{"formula": "TcCsCl6", "sg": "No. 166", "xc": "TM", "remark": "doubtful: it includes the strain energy of another functional's geometry", "formation energy per atom [eV per atom]": -1.05}